First-principles data

[r2SCAN] tetragonal La2Ni4SnAs3 (P-4m2, no. 115): λ_dip (reflectance) = 410 nm, dip reflectance = 37 %
[r2SCAN] orthorhombic Sc2Ni3Rh3 (Pmmm, no. 47): principal EFG component Vzz at the Sc site = 0.45 ×10²¹ V/m², ηQ(Sc) = 0.38, magnitude of the Sc quadrupole coupling constant = 2.38 MHz, highest Sc NQR frequency = 0.503 MHz
[r2SCAN] tetragonal La2FeAl4Ge2 (I4/mmm, no. 139) (remark: metallic, and in good metals electrons carry most of the heat): Pugh's ductility index (B/G) = 1.37, longitudinal speed of sound = 5.37 km s⁻¹, transverse sound velocity = 3.27 km s⁻¹, average sound velocity = 3.61 km s⁻¹, Debye temperature = 393 K, minimum lattice thermal conductivity = 0.89 W m-1 K-1
[r2SCAN] hexagonal Zr3GeN2 (P63/mmc, no. 194): real permittivity ε′ at 633 nm = -15, imaginary part of the dielectric function at 633 nm = 24